| Compound | Symmetry | Theory | Result |
|---|---|---|---|
| GaLiSTe | Cc | PET-OMAD-S+D3(BJ) (machine-learned potential) | bulk modulus K 40 GPa |
| Mg3SSe2Te3Zn3 | Pm | MACE-MPA-0 (machine-learned potential) | Voigt–Reuss–Hill shear modulus 18.46 GPa; VRH Young's modulus 48.68 GPa; largest normal-mode wavenumber at the simulation cell's Brillouin-zone center 288.0 cm⁻¹; enthalpy of mixing ΔH_mix from the Pm end members Zn6SSe2Te3 and Mg6SSe2Te3 16.23 meV per atom; VRH Poisson's ratio 0.318; polycrystalline longitudinal sound velocity 4.075 km s⁻¹ |